Relaxed structures from a DFT study of Ga on In's site at the P core of the 30° Shockley partial in InP (F-43m)

They can include metastable forms and reference structures, such as a clean host or a free molecule. Learned potentials proposed many of the starting structures, and made any amorphous part.

The defect in the dipole's cell (GaIn287P288), relaxed in r2SCAN:
576
Lattice="22.3452 -20.4671 0.9988 21.172 20.4671 -0.9253 0 0 16.707" pbc="T T T"
P 13.009 9.782 -0.404
In 27.55 7.219 -0.256
P 27.516 9.777 -0.257
In 15.436 10.628 -0.274
In 29.911 10.647 -0.341
P 17.881 6.352 -0.224
P 25.143 6.374 -0.195
In 20.301 7.208 -0.19
P 20.279 9.768 -0.206
In 22.693 10.621 -0.202
P 15.468 13.189 -0.248
P 22.699 13.18 -0.162
In 17.892 14.041 -0.171
In 25.105 14.033 -0.198
In 17.948 3.792 -0.149
In 25.218 3.818 -0.135
P 17.967 16.599 -0.076
P 25.135 16.59 -0.114
In 20.39 17.469 -0.055
Ga 15.811 0.429 0.026
In 22.936 0.414 0.023
P 13.625 -0.43 0.132
In 27.995 -2.979 0.235
In 13.569 -3 0.29
P 30.529 -7.228 0.392
P 32.976 -3.743 0.369
In 11.185 -6.555 0.483
In 32.95 -6.323 0.484
P 11.248 -4.035 0.491
P 8.745 -7.276 0.62
In 6.353 -3.007 0.738
In 35.417 -2.928 0.85
P 6.417 -0.443 0.87
In 4.078 0.468 0.994
P 42.967 -0.439 1.101
In 40.571 0.424 1.168
P 4.414 3.004 1.247
P 35.62 -0.396 1.281
In 6.865 3.834 1.306
P 6.924 6.39 1.422
In 35.926 3.885 1.519
P 10.01 -0.635 1.628
P 35.969 6.437 1.558
In 9.362 7.207 1.618
P 11.897 2.923 1.717
P 33.521 3.126 1.69
In 31.146 7.286 1.702
P 31.131 9.834 1.731
In 11.798 10.669 1.665
In 14.322 3.789 1.831
P 14.254 6.353 1.756
P 28.762 6.385 1.827
P 16.655 9.779 1.824
In 26.312 10.626 1.838
In 28.826 3.824 1.888
P 21.523 6.375 1.904
In 16.67 7.22 1.851
In 23.935 7.222 1.893
P 23.904 9.779 1.883
In 19.074 10.628 1.881
P 19.093 13.187 1.92
P 26.308 13.183 1.875
In 21.507 14.043 1.936
P 31.262 -0.455 1.978
P 16.869 -0.371 2.048
P 19.186 2.978 1.959
P 26.426 2.969 1.958
In 21.598 3.821 1.97
P 21.57 16.602 2.029
In 23.98 17.468 2.001
P 24.169 -0.442 2.109
In 12.28 0.417 2.129
In 19.301 0.428 2.105
In 26.571 0.414 2.072
P 19.532 -17.482 2.299
In 21.938 -16.617 2.251
P 22.006 -14.059 2.336
In 24.421 -13.209 2.342
In 21.993 -6.39 2.339
P 21.925 -3.835 2.263
In 24.339 -2.992 2.27
In 17.084 -2.936 2.269
In 33.507 0.658 2.333
In 17.199 -13.192 2.398
P 17.201 -10.637 2.426
P 24.444 -10.65 2.373
In 19.608 -9.789 2.377
In 26.865 -9.806 2.418
P 19.58 -7.232 2.358
P 26.855 -7.247 2.386
In 14.752 -6.398 2.446
P 14.707 -3.84 2.405
P 29.231 -3.839 2.357
In 31.652 -2.952 2.394
In 29.278 -6.395 2.461
In 9.973 -3.101 2.474
P 31.729 -10.685 2.562
In 12.375 -9.817 2.566
P 12.358 -7.265 2.609
P 34.165 -7.222 2.601
In 7.536 -6.434 2.716
In 36.599 -6.4 2.828
P 7.568 -3.882 2.776
In 7.846 0.43 2.802
P 36.66 -3.841 2.92
In 39.107 -3.009 3.018
P 2.984 -0.438 3.099
P 39.372 -0.459 3.238
In 0.593 0.436 3.161
In 36.98 0.373 3.35
P 8.142 2.931 3.378
P 37.099 2.959 3.572
In 10.599 3.726 3.746
P 10.588 6.309 3.728
In 34.774 7.269 3.664
In 32.379 3.985 3.806
P 32.344 6.514 3.795
In 13.01 7.197 3.827
P 13.01 9.774 3.77
In 29.925 10.657 3.831
In 27.555 7.234 3.917
P 27.524 9.791 3.918
In 15.433 10.633 3.902
P 15.457 13.197 3.929
P 15.53 2.974 3.976
P 30.034 2.966 3.964
In 17.956 3.82 4.031
In 25.216 3.82 4.038
P 17.89 6.376 3.954
P 25.15 6.377 3.978
In 20.309 7.223 3.988
P 20.288 9.78 3.971
In 22.702 10.633 3.975
P 22.717 13.193 4.013
In 17.882 14.04 4.01
In 25.126 14.051 3.978
In 30.12 0.386 4.106
P 22.812 2.97 4.065
P 17.946 16.598 4.113
P 25.195 16.614 4.06
In 20.367 17.464 4.126
P 27.728 -0.452 4.198
P 20.548 -0.432 4.185
In 15.664 0.428 4.189
In 22.951 0.417 4.179
P 23.134 -17.472 4.337
In 25.555 -16.611 4.342
In 20.709 -2.982 4.341
In 18.318 -16.628 4.396
P 25.63 -14.054 4.435
In 20.795 -13.206 4.43
P 23.205 -7.241 4.436
In 18.369 -6.373 4.44
P 18.3 -3.813 4.356
P 25.56 -3.845 4.379
In 27.981 -2.994 4.42
P 13.227 -0.433 4.364
P 18.389 -14.064 4.473
In 28.055 -13.208 4.502
P 20.811 -10.645 4.463
P 28.091 -10.646 4.518
In 16.001 -9.796 4.525
In 23.226 -9.798 4.458
P 15.973 -7.243 4.517
In 25.625 -6.401 4.463
P 32.99 -3.731 4.543
In 13.476 -2.983 4.474
P 13.602 -10.654 4.621
In 30.52 -9.795 4.63
P 30.533 -7.223 4.569
In 11.114 -6.359 4.671
In 32.954 -6.315 4.66
P 11.06 -3.767 4.688
P 8.733 -7.256 4.796
In 6.439 -2.997 4.905
In 35.458 -2.971 5.021
P 6.748 -0.438 4.994
In 4.3 0.428 5.135
In 33.593 0.651 5.132
P 42.887 -0.442 5.29
In 40.496 0.428 5.371
P 4.45 2.983 5.412
P 35.841 -0.472 5.484
In 6.888 3.817 5.463
P 6.936 6.38 5.584
In 35.953 3.894 5.677
P 35.977 6.444 5.74
In 9.368 7.206 5.786
In 11.8 10.668 5.837
P 11.844 2.888 5.927
P 33.565 3.103 5.862
P 14.233 6.358 5.948
In 31.138 7.295 5.901
P 31.127 9.839 5.912
In 14.276 3.794 6.038
In 28.813 3.828 6.03
P 28.755 6.389 6
In 16.66 7.217 6.028
P 16.651 9.777 5.998
In 26.311 10.619 6.016
P 19.19 2.976 6.131
P 26.415 2.968 6.131
In 21.602 3.822 6.146
P 21.527 6.376 6.08
In 23.939 7.22 6.067
P 23.903 9.776 6.06
In 19.073 10.627 6.056
P 19.096 13.185 6.092
P 26.299 13.174 6.058
In 21.51 14.044 6.107
P 31.467 -0.383 6.182
P 21.577 16.603 6.193
In 23.986 17.479 6.157
P 16.958 -0.43 6.259
P 24.131 -0.444 6.294
In 19.355 0.425 6.264
In 26.526 0.414 6.269
In 21.924 -16.613 6.43
P 21.915 -3.834 6.445
In 17.098 -2.981 6.448
In 24.33 -2.993 6.45
P 19.515 -17.479 6.476
P 22 -14.054 6.514
In 24.414 -13.197 6.52
P 24.445 -10.639 6.549
P 19.572 -7.223 6.536
In 21.987 -6.389 6.519
P 14.709 -3.856 6.533
P 29.257 -3.815 6.531
In 17.206 -13.187 6.574
P 17.202 -10.632 6.611
In 19.607 -9.782 6.554
In 26.868 -9.796 6.598
P 26.864 -7.235 6.563
In 14.756 -6.411 6.604
In 29.29 -6.378 6.637
In 31.681 -2.908 6.57
In 12.108 0.404 6.56
P 31.731 -10.686 6.736
In 12.374 -9.826 6.702
P 12.359 -7.277 6.698
P 34.163 -7.224 6.776
In 7.527 -6.452 6.905
In 9.927 -3.101 6.916
In 36.597 -6.404 7.018
P 7.529 -3.904 6.998
P 36.648 -3.846 7.128
In 39.087 -2.994 7.207
P 3.011 -0.426 7.188
In 7.686 0.447 7.23
In 0.613 0.437 7.278
P 39.314 -0.442 7.461
In 36.921 0.452 7.605
P 8.094 2.966 7.581
P 9.936 -0.628 7.741
P 37.101 3.008 7.762
In 34.76 7.279 7.841
In 10.563 3.745 7.944
P 10.578 6.323 7.909
P 13.008 9.788 7.95
In 32.364 3.9 7.954
P 32.351 6.455 7.961
In 12.999 7.216 8.014
In 29.907 10.64 8.012
P 15.557 2.975 8.148
P 29.997 2.998 8.129
P 17.896 6.389 8.128
In 27.549 7.216 8.098
P 20.285 9.783 8.148
P 27.513 9.773 8.097
In 15.437 10.631 8.08
P 15.468 13.192 8.106
In 30.169 0.45 8.21
P 22.809 2.967 8.246
In 17.969 3.837 8.201
In 25.216 3.817 8.219
P 25.142 6.372 8.158
In 20.315 7.228 8.163
In 22.699 10.628 8.152
P 22.7 13.185 8.192
In 17.892 14.043 8.183
In 25.106 14.035 8.156
P 25.132 16.591 8.24
P 27.772 -0.435 8.343
P 17.968 16.6 8.277
In 20.391 17.47 8.299
P 20.524 -0.43 8.393
In 15.859 0.441 8.386
In 22.931 0.413 8.377
P 23.141 -17.473 8.502
In 25.563 -16.613 8.5
In 20.696 -2.981 8.523
P 13.523 -0.482 8.491
In 18.331 -16.617 8.583
P 25.634 -14.056 8.6
In 20.798 -13.197 8.61
P 20.813 -10.637 8.64
In 23.229 -9.793 8.636
P 23.209 -7.235 8.612
In 18.359 -6.382 8.627
In 25.629 -6.392 8.638
P 18.287 -3.825 8.557
P 25.569 -3.835 8.552
In 13.548 -3.037 8.645
In 27.991 -2.979 8.588
P 18.393 -14.056 8.653
In 28.063 -13.221 8.668
P 28.093 -10.656 8.692
In 15.983 -9.794 8.704
P 15.953 -7.236 8.699
P 30.53 -7.229 8.746
P 32.977 -3.745 8.722
P 13.574 -10.63 8.799
In 30.52 -9.802 8.806
In 11.176 -6.57 8.837
In 32.952 -6.326 8.838
P 11.226 -4.054 8.846
P 8.736 -7.284 8.974
In 6.348 -3.006 9.092
In 35.417 -2.929 9.203
P 6.398 -0.442 9.227
In 4.064 0.47 9.348
P 42.967 -0.439 9.455
In 40.571 0.425 9.522
P 35.621 -0.396 9.634
P 4.41 3.005 9.601
In 6.862 3.834 9.661
P 6.925 6.391 9.776
In 35.926 3.885 9.872
P 35.969 6.438 9.912
P 9.98 -0.638 9.984
P 33.521 3.126 10.043
In 9.363 7.206 9.973
In 11.8 10.667 10.023
P 11.895 2.921 10.073
P 14.247 6.38 10.121
In 31.145 7.284 10.056
P 31.129 9.831 10.084
In 14.306 3.823 10.205
In 28.824 3.822 10.242
P 28.761 6.384 10.181
In 16.671 7.228 10.207
In 23.936 7.222 10.247
P 16.655 9.786 10.179
P 23.904 9.778 10.237
In 19.076 10.633 10.236
In 26.312 10.625 10.193
P 26.306 13.182 10.229
P 31.261 -0.455 10.33
P 19.182 2.976 10.309
P 26.424 2.968 10.311
In 21.595 3.822 10.323
P 21.524 6.376 10.258
P 19.094 13.191 10.275
In 21.508 14.045 10.29
In 26.563 0.413 10.427
P 21.569 16.603 10.384
In 23.98 17.469 10.356
P 24.158 -0.44 10.469
In 12.249 0.41 10.496
In 19.339 0.427 10.492
In 21.937 -16.616 10.604
P 21.919 -3.831 10.619
In 24.334 -2.99 10.625
P 16.936 -0.421 10.558
P 19.532 -17.482 10.652
P 22.005 -14.057 10.688
In 24.421 -13.208 10.695
P 24.444 -10.649 10.725
In 19.605 -9.782 10.732
P 19.574 -7.223 10.718
P 26.854 -7.246 10.738
In 21.989 -6.387 10.694
P 29.23 -3.839 10.709
In 17.098 -2.974 10.654
In 31.651 -2.953 10.746
In 33.507 0.658 10.685
In 17.199 -13.191 10.752
P 17.2 -10.636 10.78
In 26.865 -9.805 10.77
In 14.75 -6.405 10.8
In 29.277 -6.395 10.813
P 14.707 -3.848 10.759
In 9.963 -3.104 10.829
P 31.73 -10.686 10.917
In 12.374 -9.822 10.92
P 12.356 -7.271 10.962
P 34.166 -7.224 10.956
In 7.533 -6.437 11.07
P 7.56 -3.885 11.129
In 36.6 -6.401 11.183
In 7.83 0.43 11.156
P 36.66 -3.841 11.274
In 39.107 -3.009 11.372
P 2.981 -0.438 11.457
In 0.59 0.437 11.517
P 39.373 -0.459 11.592
In 36.981 0.373 11.704
P 8.14 2.929 11.732
P 37.099 2.958 11.925
In 34.774 7.268 12.018
In 10.598 3.724 12.102
P 10.588 6.307 12.085
P 32.344 6.514 12.149
P 13.01 9.773 12.133
In 32.379 3.985 12.159
In 13.01 7.196 12.201
In 29.924 10.656 12.185
P 15.53 2.966 12.331
P 30.034 2.966 12.317
P 17.888 6.374 12.307
P 25.149 6.377 12.333
In 20.308 7.221 12.341
In 27.554 7.234 12.271
P 20.287 9.78 12.324
P 27.523 9.791 12.272
In 15.433 10.632 12.259
In 22.701 10.632 12.329
P 15.457 13.196 12.285
In 25.126 14.051 12.333
P 22.81 2.969 12.419
In 17.954 3.817 12.383
In 25.214 3.82 12.392
P 22.717 13.192 12.367
In 17.882 14.04 12.366
P 25.195 16.614 12.415
P 27.727 -0.452 12.55
In 30.119 0.385 12.458
P 17.946 16.598 12.468
In 20.367 17.464 12.481
P 20.548 -0.432 12.583
In 15.662 0.425 12.632
In 22.951 0.417 12.551
P 23.133 -17.472 12.69
In 18.318 -16.628 12.75
In 25.553 -16.61 12.696
P 25.56 -3.846 12.731
In 20.71 -2.983 12.704
P 13.223 -0.438 12.721
P 18.389 -14.064 12.827
P 25.629 -14.053 12.788
In 20.795 -13.206 12.783
P 20.81 -10.645 12.816
In 23.226 -9.798 12.81
P 23.205 -7.241 12.789
In 18.369 -6.373 12.811
In 25.625 -6.401 12.815
P 18.301 -3.813 12.752
In 13.475 -2.988 12.826
In 27.981 -2.995 12.772
In 28.054 -13.207 12.855
P 28.091 -10.645 12.871
In 16.001 -9.796 12.88
P 15.972 -7.243 12.873
P 30.533 -7.223 12.922
P 32.99 -3.731 12.896
P 13.602 -10.655 12.976
In 30.52 -9.795 12.984
In 11.114 -6.362 13.023
In 32.954 -6.315 13.013
P 11.059 -3.77 13.038
P 8.732 -7.258 13.149
In 6.439 -2.998 13.261
In 35.458 -2.971 13.374
P 6.749 -0.439 13.353
In 4.302 0.428 13.492
In 33.593 0.651 13.484
P 42.887 -0.443 13.647
In 40.496 0.428 13.726
P 35.841 -0.472 13.837
P 4.449 2.983 13.766
In 6.887 3.818 13.817
P 6.935 6.38 13.938
In 35.953 3.894 14.031
P 35.977 6.444 14.094
In 9.366 7.206 14.141
P 33.565 3.103 14.216
In 11.798 10.67 14.195
P 11.849 2.885 14.282
P 14.239 6.327 14.314
In 31.139 7.296 14.255
P 31.127 9.841 14.266
In 14.293 3.754 14.417
In 28.813 3.829 14.384
P 21.524 6.373 14.434
P 28.756 6.39 14.353
In 16.658 7.207 14.386
In 23.936 7.219 14.422
P 16.65 9.769 14.354
P 23.902 9.775 14.413
In 19.071 10.622 14.411
In 26.311 10.62 14.37
P 19.096 13.181 14.447
P 26.301 13.175 14.412
P 31.468 -0.383 14.534
P 19.188 2.975 14.483
P 26.416 2.969 14.484
In 21.6 3.819 14.5
In 21.51 14.042 14.461
P 21.577 16.602 14.548
In 23.987 17.477 14.512
In 26.533 0.414 14.624
P 24.142 -0.446 14.655
In 19.318 0.427 14.65
P 19.514 -17.48 14.829
In 21.923 -16.614 14.784
P 21.921 -3.837 14.802
In 24.335 -2.995 14.806
In 17.085 -2.949 14.831
P 16.891 -0.382 14.767
P 22 -14.055 14.867
In 17.207 -13.188 14.928
In 24.414 -13.198 14.873
P 24.445 -10.64 14.902
In 19.609 -9.787 14.91
P 19.577 -7.23 14.896
P 26.865 -7.235 14.915
In 21.991 -6.392 14.875
P 14.707 -3.853 14.887
P 29.258 -3.815 14.883
In 31.681 -2.908 14.922
In 12.139 0.408 14.925
P 17.202 -10.633 14.965
In 26.868 -9.796 14.95
In 14.756 -6.408 14.959
In 29.29 -6.378 14.99
P 31.73 -10.686 15.09
In 12.374 -9.824 15.056
P 12.36 -7.275 15.051
P 34.162 -7.222 15.131
In 7.53 -6.45 15.259
In 9.936 -3.1 15.268
In 36.596 -6.403 15.372
P 7.536 -3.902 15.351
P 36.647 -3.846 15.481
P 3.015 -0.427 15.546
In 39.087 -2.994 15.561
In 0.616 0.437 15.633
In 7.708 0.447 15.581
P 39.313 -0.442 15.816
P 8.098 2.968 15.933
In 36.92 0.452 15.959
P 9.967 -0.625 16.093
P 37.1 3.008 16.115
In 34.761 7.281 16.194
In 10.567 3.746 16.295
In 32.365 3.901 16.307
P 10.578 6.324 16.262
P 32.352 6.456 16.315
In 13.003 7.209 16.367
P 15.567 2.819 16.516
P 29.998 2.999 16.482
In 30.175 0.451 16.564
P 22.811 2.968 16.599
P 20.532 -0.432 16.747
P 27.78 -0.435 16.697
P 23.141 -17.473 16.856
In 18.33 -16.618 16.936
In 25.564 -16.614 16.854
P 18.292 -3.827 16.911
P 25.574 -3.838 16.906
In 20.7 -2.983 16.877
P 18.393 -14.057 17.007
P 25.633 -14.056 16.954
In 20.799 -13.202 16.964
In 28.061 -13.221 17.022
P 28.092 -10.656 17.045
P 20.817 -10.642 16.994
In 23.231 -9.796 16.99
P 23.214 -7.239 16.966
In 18.36 -6.384 16.982
In 25.633 -6.394 16.991
In 15.984 -9.793 17.058
P 15.954 -7.235 17.053
P 13.574 -10.628 17.153
In 30.518 -9.801 17.159
